First-principles data

| Compound | Symmetry | Method | Average net Bader charge per Li atom [e] | Average net Bader charge per H atom [e] | Average net Bader charge per At atom [e] |
|---|---|---|---|---|---|
| LiH2At | Cmcm | r2SCAN+rVV10 | 0.89 | -0.02 | -0.86 |